DFT results

rev-vdW-DF2 run on CNC(CH3)NCHO* → CHNC(CH3)NC* + O* on Ir(111) (remark: not checked against measurements) finished: reaction energy (each species adsorbed separately) = 0.15 eV
rev-vdW-DF2 run on MoSi2(10-11) surface reaction MoO2Br* → MoOBr* + O* (hexagonal crystal structure, Si-terminated slab) (remark: this method puts whole depositions too far uphill) finished: reaction energy (each species adsorbed separately) = -0.07 eV
RPBE//r2SCAN+rVV10 run on H-terminated GaN(000-1) apart from the reaction site, reaction CH3* + H* → CH4(g) (recombinative desorption) at two neighbouring top atoms (N-CH3 and N-H), 0.75 ML H coverage, 1.05 nm² surface cell (remark: not checked against measurements) finished: reaction energy (to the separated products) = 3.16 eV
optB88-vdW//rev-vdW-DF2 run on reaction Ti(N(CH3)2)(NH)* → Ti(N(CH3)2)* + NH* on N/Ti-terminated TiN(100) (remark: this method puts whole depositions too far uphill) finished: reaction energy (each species adsorbed separately) = 2.37 eV
HSE06-D3(BJ)//r2SCAN+rVV10 run on amorphous Si3N4 with 4.3×10¹⁴ cm⁻² NH2 and 4.3×10¹⁴ cm⁻² NH, reaction HCOOH → O2CH* + H* (by O-H scission, opening one of the surface's Si-N bonds), in-plane cell area 1.16 nm² (remark: not checked against measurements; its edge-sharing tetrahedra may be unusually reactive; one patch of a glass that a learned potential made; the slab has a lower form) finished: reaction energy (from the separated reactants to the adsorbed products) = -0.85 eV
r2SCAN+rVV10//rev-vdW-DF2 run on the reaction Ti(N(CH3)2)3(Cp)* + H* → Ti(N(CH3)2)3* + CpH* on Si-terminated C54-TiSi2(111) (remark: this method puts whole depositions too far uphill) finished: reaction energy (each species adsorbed separately) = -0.02 eV
RPBE//r2SCAN+rVV10 run on hydrogen-terminated Si(001)-2×1 surface, in-plane strain +3.0% (positive = tensile), reaction SiH2(g) + H* → SiH3* (insertion in a surface bond) at a surface Si atom, in-plane supercell area 2.51 nm² (remark: not checked against measurements; a structure isn't fully relaxed) finished: reaction energy (from the separated reactants to the product) = -2.48 eV
r2SCAN+rVV10 run on bare Ru(0001), reaction AlMe2(OiPr) → AlMe(OiPr)* + Me* (AlMe2(OiPr) = isopropoxodimethylaluminium) at a full inhibitor layer of bis(dimethylamino)dimethylsilane (bound by SiMe2(NMe2)2 → SiC6H17N2* + ½ H2; 1.9 per nm²), less one molecule per cell,, 1.57 nm² cell (remark: not checked against measurements) finished: reaction energy (from the separated reactants to the adsorbed products) = -2.39 eV